Simulation summary

When a Ga atom (bonded to 5 O at 1.89 to 2.00 Å) in amorphous In-Ga oxide (In:Ga = 3:1) (defect-free, quenched sample 1) is calculated with r²SCAN (remark: such values missed their lab check; a learned potential made the glass; the sign means little, as η is near 1), the ⁷¹Ga quadrupolar coupling constant C_Q is 24.3 MHz and the asymmetry parameter of the nuclear quadrupole interaction is 0.92.
We ran LAK on r²SCAN geometries on a Ga atom (neighbours O at 1.85, 1.86 and 1.87 Å; H at 1.63 Å; nearest metal In at 3.02 Å; 1.63 Å from the defect) at an O vacancy holding one H (charge +1; as H on metal; the missing O was bonded to 1 In, 1 Ga and 1 Zn; nearest metals Zn at 1.8 Å, Ga at 2.0 Å, In at 2.7 Å, Zn at 3.3 Å and Zn at 3.4 Å) in amorphous In-Ga-Zn oxide (In:Ga:Zn = 5:1:6) (remark: such values missed their lab check; a learned potential made the glass) and found that its ⁷¹Ga quadrupolar coupling constant C_Q is -13.4 MHz and its asymmetry parameter of the nuclear quadrupole interaction is 0.64.
We ran HSE06 on r²SCAN geometries on a Ga atom (with a share of the trapped electrons; neighbours O at 1.81, 1.84, 1.84 and 1.93 Å; nearest metal In at 3.00 Å; 2.29 Å from the defect) at an O vacancy (charge 0; the missing O was bonded to 1 In, 1 Ga and 2 Zn; nearest metals In at 1.6 Å, Zn at 1.8 Å, Ga at 2.3 Å, Zn at 2.8 Å and Ga at 3.4 Å) in amorphous InGaZnO4 (cooled at 270 K/ps) (remark: such values missed their lab check; a learned potential made the glass) and found that its ⁷¹Ga quadrupolar coupling constant C_Q is 21.0 MHz and its asymmetry parameter of the nuclear quadrupole interaction is 0.21.
We ran HSE06 on r²SCAN geometries on a Ga atom (bonded to 6 O; 3.63 Å from the defect) at an O vacancy (charge 0; the missing O was bonded to 1 In and 3 Ga; nearest metals Ga at 1.3 Å, In at 2.2 Å, Ga at 2.4 Å, Ga at 3.0 Å and In at 3.5 Å) in amorphous In-Ga oxide (In:Ga = 1:5) (remark: such values missed their lab check; a learned potential made the glass) and found that its ⁷¹Ga quadrupolar coupling constant C_Q is -11.0 MHz.
When a Ga atom (bonded to 4 O; 2.84 Å from the defect) at interstitial H (charge +1; as a hydroxyl; nearest metals Zn at 2.3 Å, In at 2.6 Å, In at 2.8 Å, Ga at 2.8 Å and Zn at 3.3 Å) in amorphous InGaZnO_x (In/Ga/Zn molar ratio 1/1/2) is calculated with LAK on r²SCAN geometries (remark: such values missed their lab check; a learned potential made the glass), the ⁷¹Ga quadrupolar coupling constant C_Q is 12.9 MHz.
When a Ga atom (bonded to 5 O at 1.92 to 1.99 Å) (the higher in coupling of 2 such) in a-Ga2O3 (defect-free, quenched sample 2) is calculated with LAK on r²SCAN geometries (remark: such values missed their lab check; a learned potential made the glass), the ⁷¹Ga quadrupolar coupling constant C_Q is -13.3 MHz.
We ran HSE06 on r²SCAN geometries on a Ga atom (bonded to 4 O; 2.52 Å from the defect) at interstitial H (charge -1; as a hydroxyl; nearest metals Ga at 2.4 Å, Ga at 2.5 Å, Zn at 2.5 Å, Ga at 2.7 Å and Ga at 2.9 Å) in amorphous Ga-Zn oxide (Ga:Zn = 1:1) (remark: such values missed their lab check; a learned potential made the glass; metals trap two of the electrons, and in HSE06 such forms are almost never as stable as charge +1; includes a lasting rearrangement of the glass; the sign means little, as η is near 1) and found that its ⁷¹Ga quadrupolar coupling constant C_Q is -20.1 MHz.
When a Ga atom (bonded to 5 O at 1.84 to 2.08 Å) (the higher in coupling of 2 such) in amorphous InGaZnO_x (In/Ga/Zn molar ratio 1/3/2) (defect-free, quenched sample 3) is calculated with LAK on r²SCAN geometries (remark: such values missed their lab check; a learned potential made the glass), the ⁷¹Ga quadrupolar coupling constant C_Q is -9.8 MHz.
We ran HSE06 on r²SCAN geometries on a Ga atom (bonded to 6 O; 3.77 Å from the defect) at interstitial H (charge -1; as a hydroxyl; nearest metals Ga at 2.3 Å, In at 2.6 Å, Ga at 2.7 Å, In at 3.0 Å and Ga at 3.5 Å) in amorphous InGaO_x (In/Ga = 2/1) (remark: such values missed their lab check; a learned potential made the glass; it may ionize in a larger cell; metals trap two of the electrons, and in HSE06 such forms are almost never as stable as charge +1; includes a lasting rearrangement of the glass) and found that its ⁷¹Ga quadrupolar coupling constant C_Q is 9.7 MHz.
We ran HSE06 on r²SCAN geometries on a Ga atom (bonded to 4 O; 2.98 Å from the defect) at interstitial H (charge -1; as H on metal; nearest metals In at 1.8 Å, Ga at 1.8 Å, Zn at 2.8 Å, Ga at 3.0 Å and In at 3.1 Å) in amorphous InGaZnO_x (In/Ga/Zn molar ratio 2/3/1) (remark: such values missed their lab check; a learned potential made the glass; usually not the lowest form at this charge; the sign means little, as η is near 1) and found that its ⁷¹Ga quadrupolar coupling constant C_Q is -20.6 MHz.
We ran LAK on r²SCAN geometries on a Ga atom (bonded to 4 O; 3.29 Å from the defect) at an O vacancy (charge 0; the missing O was bonded to 1 Ga and 2 Zn; nearest metals Zn at 1.6 Å, Ga at 1.6 Å, Zn at 2.2 Å, Zn at 2.6 Å and Ga at 3.3 Å) in amorphous InGaZnO_x (In/Ga/Zn molar ratio 1/3/6) (remark: such values missed their lab check; a learned potential made the glass) and found that its ⁷¹Ga quadrupolar coupling constant C_Q is 26.2 MHz.
We ran HSE06 on r²SCAN geometries on a Ga atom (bonded to 4 O; 2.47 Å from the defect) at interstitial H (charge -1; as a hydroxyl; nearest metals Zn at 2.3 Å, Zn at 2.4 Å, Ga at 2.5 Å, Ga at 2.6 Å and In at 2.6 Å) in amorphous InGaZnO_x (In/Ga/Zn molar ratio 3/1/1) (remark: such values missed their lab check; a learned potential made the glass; it may ionize in a larger cell; metals trap two of the electrons, and in HSE06 such forms are almost never as stable as charge +1) and found that its ⁷¹Ga quadrupolar coupling constant C_Q is -19.6 MHz.
When a Ga atom (bonded to 4 O at 1.82 to 1.90 Å) in amorphous InGaZnO_x (In/Ga/Zn molar ratio 4/2/3) (defect-free, quenched sample 4) is calculated with HSE06 on r²SCAN geometries (remark: such values missed their lab check; a learned potential made the glass), the ⁷¹Ga quadrupolar coupling constant C_Q is 17.8 MHz.
We ran r²SCAN on a Ga atom (bonded to 4 O; 3.60 Å from the defect) at an O vacancy (charge +2; the missing O was bonded to 1 In, 1 Ga and 1 Zn; nearest metals Zn at 2.1 Å, Ga at 2.7 Å, In at 2.9 Å, Zn at 3.4 Å and Ga at 3.5 Å) in amorphous InGaZnO_x (In/Ga/Zn molar ratio 1/2/1) (remark: such values missed their lab check; a learned potential made the glass; includes a lasting rearrangement of the glass) and found that its ⁷¹Ga quadrupolar coupling constant C_Q is 22.7 MHz and its asymmetry parameter of the nuclear quadrupole interaction is 0.20.
We ran LAK on r²SCAN geometries on a Ga atom (bonded to 5 O at 1.87 to 2.02 Å) in amorphous Ga-Zn oxide (Ga:Zn = 2:1) (defect-free, quenched sample 2) (remark: such values missed their lab check; a learned potential made the glass) and found that its ⁷¹Ga quadrupolar coupling constant C_Q is -10.1 MHz.
When a Ga atom (bonded to 4 O; 3.43 Å from the defect) at an O vacancy holding two H (charge 0; as two H on metals; the missing O was bonded to 3 Ga; nearest metals Ga at 1.6 Å, Ga at 2.0 Å, Ga at 2.1 Å, Ga at 3.5 Å and Ga at 3.5 Å) in amorphous GaZnO_x (Ga/Zn = 5/1) is calculated with HSE06 on r²SCAN geometries (remark: such values missed their lab check; a learned potential made the glass), the ⁷¹Ga quadrupolar coupling constant C_Q is -23.1 MHz.
We ran LAK on r²SCAN geometries on a Ga atom (bonded to 4 O; 2.54 Å from the defect) at interstitial H (charge +1; as a hydroxyl; nearest metals Zn at 2.2 Å, Ga at 2.5 Å, In at 2.6 Å, In at 2.9 Å and In at 2.9 Å) in amorphous InGaZnO_x (In/Ga/Zn molar ratio 3/1/2) (remark: such values missed their lab check; a learned potential made the glass) and found that its ⁷¹Ga quadrupolar coupling constant C_Q is 16.2 MHz.
When a Ga atom (bonded to 4 O at 1.79 to 1.91 Å) in amorphous In-Ga oxide (In:Ga = 1:2) (defect-free, quenched sample 2) is calculated with LAK on r²SCAN geometries (remark: such values missed their lab check; a learned potential made the glass; the sign means little, as η is near 1), the ⁷¹Ga quadrupolar coupling constant C_Q is -18.4 MHz.
We ran r²SCAN on a Ga atom (bonded to 5 O at 1.82 to 2.10 Å) in amorphous InGaZnO_x (In/Ga/Zn molar ratio 2/2/1) (defect-free, quenched sample 7) (remark: such values missed their lab check; a learned potential made the glass) and found that its ⁷¹Ga quadrupolar coupling constant C_Q is 13.4 MHz and its asymmetry parameter of the nuclear quadrupole interaction is 0.81.
We ran LAK on r²SCAN geometries on a Ga atom (bonded to 4 O; 3.88 Å from the defect) at an O vacancy holding one H (charge -1; as H on metal; the missing O was bonded to 4 Zn; nearest metals Zn at 1.4 Å, Zn at 1.6 Å, Zn at 1.8 Å, Zn at 2.2 Å and Zn at 3.6 Å) in amorphous Ga-Zn oxide (Ga:Zn = 1:5) (remark: such values missed their lab check; a learned potential made the glass; metals trap two of the electrons, and in HSE06 such forms are almost never as stable as charge +1) and found that its ⁷¹Ga quadrupolar coupling constant C_Q is 29.8 MHz.
We ran HSE06 on r²SCAN geometries on a Ga atom (bonded to 4 O at 1.80 to 1.89 Å) (the higher in coupling of 2 such) in amorphous InGaO_x (In/Ga = 1/1) (defect-free, quenched sample 4) (remark: such values missed their lab check; a learned potential made the glass) and found that its ⁷¹Ga quadrupolar coupling constant C_Q is -14.6 MHz.